Simulation summary

| Crystal | Functional | Remark | Ge 3d5/2 core-electron binding energy (CEBE) in the slab interior at ~6 Å depth, referred to vacuum and anchored to one measured line [eV] |
|---|---|---|---|
| germanium (100) surface (2×1) whose dimers each carry one hydrogen atom and one OH group, with all the groups on the same side of the row | HSE06 ΔSCF on r²SCAN+rVV10 geometries | a 3p hole stands in for the 3d one | 33.95 |